LaCu2P2 (space group P-3m1)
functional: r²SCAN+rVV10
average volume per atom: 18.2 Å3/atom

HfMoZr4N6 (space group Pm)
functional: HSE06 hybrid DFT
E_f: -1.56 eV per atom

Ca2Pd6Sb(1 0 0) slab (space group C2/m), 14.2 Å thick
functional: r2SCAN meta-GGA
workfunction: 3.86 eV

Zr2AuGe2(1 0 0) slab (space group P4/mbm), 10.2 Å thick
functional: PET-OMat-S (machine-learned potential)
E_surf: 1.39 J/m2

Ti2Pt3Pd3 (space group P6_3/mmc)
functional: r²SCAN+D3(BJ)
N(E) within ~0.4 eV of EF: 0.352 states/eV per atom

VCoAs(0 0 1) slab (space group Pnma), 3.4 Å thick
functional: r2SCAN meta-GGA
remark: doubtful
workfunction: 4.26 eV

VIrCoGa (space group F-43m)
functional: r2SCAN meta-GGA
N(E) within ~0.4 eV of EF: 0.388 states/eV per atom
spin polarisation near the Fermi level: 77.08 %
largest on-site spin moment: 1.626 μB

RhPt2Bi4 (space group C2/m)
functional: r²SCAN+SOC
N(E) within ~0.4 eV of EF: 0.497 states/eV per atom

Hf5Se4 (space group I4/m), (110) surface, 21.9 Å film
functional: r2SCAN meta-GGA
N(E) within ~0.2 eV of EF: 0.469 states/eV per atom

InNiO3(0 0 1) slab (space group Pnma), 7.6 Å thick
functional: DFT-LDA
remark: doubtful
workfunction: 6.05 eV

CaScMg4Cu4 (space group P-1)
functional: r2SCAN meta-GGA
E_f: -0.05 eV per atom

TiCu2Al (space group P2/m), v_Cu[0] center (next to 4 Al, 6 Cu and 2 Ti), periodic cell with 36 atoms
functional: DFT (PBEsol)
N(E) within ~0.4 eV of EF: 0.781 states/eV per atom